DFT results

## Sr₂GaSnN₃ (No. 62)
r2SCAN results
magnetization M: 0.00 Bohr magnetons per atom

## La2TiAu4O2 (Pnma)
r2SCAN results
magnetization M: 0.00 Bohr magnetons per atom

## MgRu₃Sb₃ (No. 1)
r2SCAN+rVV10 results
magnetization M: 0.00 Bohr magnetons per atom

## Sr₂NiIrO₆ (No. 12)
r2SCAN+U results
magnetization M: 0.00 Bohr magnetons per atom

## K₃SrF₅ (No. 36)
r2SCAN+rVV10 results
magnetization M: 0.00 Bohr magnetons per atom

## Ag₂Zn₃O₄ (No. 111)
r2SCAN results
magnetization M: 0.00 Bohr magnetons per atom

## Mn₂GaAl(AsO₄)₄ (No. 5)
r2SCANh results
remark: the magnetic order is undecided
magnetization M: 0.33 Bohr magnetons per atom

## Mn₂Nb₂₀O₁₇ (No. 139)
r2SCAN results
remark: the magnetic order is undecided
magnetization M: 0.00 Bohr magnetons per atom

## Bi₂Ge₂O₇ (No. 227)
SCAN results
magnetization M: 0.00 Bohr magnetons per atom

## Ge₅C₂F₂ (No. 11)
r2SCAN+rVV10 results
magnetization M: 0.00 Bohr magnetons per atom

## PbCu₂O₄ (No. 88)
r2SCAN+U results
magnetization M: 0.00 Bohr magnetons per atom

## Ni2TaSi (P63mc)
r2SCAN results
magnetization M: 0.00 Bohr magnetons per atom